Simulation summary

WC gives La3TeS2 (space group I4/mmm, no. 139) (remark: doubtful: the cell and its end members may not have kept one structure) a LaTe–LaS mixing energy (Fm-3m endmembers as reference) of 100.8 meV/atom.